Calculated properties

| compound | space group | method | lattice constant a [Å] | lattice constant b [Å] | lattice constant c [Å] | β of the conventional cell [°] |
|---|---|---|---|---|---|---|
| Li3Fe2NiO6 | C2/m | PBE+U | 13.02 | 2.941 | 5.930 | 103.8 |